ZrRuSi (space group Pnma) by r2SCAN → NN Ru–Si separation 2.43 Å, NN Zr–Si separation 2.84 Å